DFT results

Crystal  Symmetry  Case  Functional  Remark  Result
FeCuBaYO5  P4mm, No. 99  -1.5% biaxial (001) strain at constant perpendicular cell length  GGA-PBE  doubtful  spin polarisation near the Fermi level -19.92 %; mean in-plane stress, positive in tension -6.293 GPa
Co2Fe5  Fmmm, No. 69  +2.4% biaxial (001) strain at constant perpendicular cell length  GGA-PBEsol  -  spin polarisation near the Fermi level -29.17 %; largest spin moment on one atom 2.532 μB; mean in-plane stress, positive in tension 9.720 GPa
KLaRu2O6  P4/mmm  +4.5% shear strain between [100] and [001]  GGA-PBE  doubtful  spin polarisation near the Fermi level 13.03 %; largest spin moment on one atom 0.339 μB
Sn4Ni5Co3V4  P-43m, No. 215  -  GGA-PBEsol  doubtful  spin polarisation near the Fermi level 24.92 %; largest spin moment on one atom 0.699 μB
SnVSe4  P-3m1, No. 164  -3.6% biaxial (0001) strain at constant perpendicular cell length  PBE+D3(BJ)  -  spin polarisation near the Fermi level 46.27 %; largest spin moment on one atom 1.135 μB; energy relative to the unstrained cell 27.58 meV/atom; mean in-plane stress, positive in tension -5.817 GPa
RuTiSr2O6  P4/mmm, No. 123  (001) in-plane biaxial strain of +0.8%  r²SCAN  doubtful  spin polarisation near the Fermi level -88.92 %; largest spin moment on one atom 1.427 μB
CuNi7C2  P4/mmm  -  AM05  -  spin polarisation near the Fermi level -18.50 %; largest spin moment on one atom 0.555 μB
MoLa2N2O2  P-6m2, No. 187  external pressure of 5 GPa  GGA-PBEsol  doubtful  spin polarisation near the Fermi level -20.71 %
VWS2Se2  P-6m2, No. 187  -  LDA  -  spin polarisation near the Fermi level -5.35 %
VTe2  -  2D sheet  GGA-PBE  -  spin polarisation near the Fermi level -20.61 %
MoCr4N5  R-3m, No. 166  -  GGA-PBEsol  -  spin polarisation near the Fermi level 61.47 %; largest spin moment on one atom 2.595 μB
PrSbTe  P4/nmm, No. 129  -  GGA-PBE  -  spin polarisation near the Fermi level 86.34 %; largest spin moment on one atom 1.919 μB